Calculated properties

When Pd2GeSi [Pmn21] (-0.75% biaxial strain in the (001) plane) is calculated with rSCAN, the DOS within ~0.2 eV of EF is 0.243 states/eV per atom.
We ran PBEsol on Ga2S2Te [I41md, no. 109] (-1.2% biaxial strain in the (001) plane) and found that its electron band mass is 0.36 m₀.
We ran PBEsol on Ru7Rh2Pt5 intermetallic [P3m1, no. 156] and found that its DOS within ~0.4 eV of EF is 1.172 states/eV per atom.
When cobalt selenide (Co3Se4) [Fd-3m, no. 227] (on the lattice of Co3S4) is calculated with PBE, the nearest-neighbor distance averaged over all atoms is 2.155 Å and the mean distance d_avg of the 4 nearest atoms from the Se site is 2.227 Å.
We ran PET-MAD-S 1.6 (machine-learned potential) on HfSiC2 [P63mc, no. 186] and found that its GH is 76.79 GPa, its aggregate Young's modulus Y (VRH) is 198.7 GPa, its single-crystal elastic constant C11 is 280.0 GPa, its single-crystal elastic constant C12 is 93.42 GPa, its single-crystal elastic constant C13 is 103.9 GPa and its single-crystal elastic constant C33 is 285.4 GPa.
When Ni2PAs [Amm2, no. 38] (Amm2 order with 39% unlike pairs) is calculated with PBEsol, the cell volume per atom is 13.0 Å³ per atom.
In experiments on unstrained CuBr (F-43m), the band gap is 3.08 eV (direct). We ran PBEsol on γ-CuBr (+2% biaxial strain in the (111) plane) and found that its calculated minimum direct band gap is 0.370 eV.
When CuSeS [Pca21, no. 29] (+3% biaxial strain in the (001) plane) is calculated with WC, the cell volume per atom is 17.7 Å³ per atom.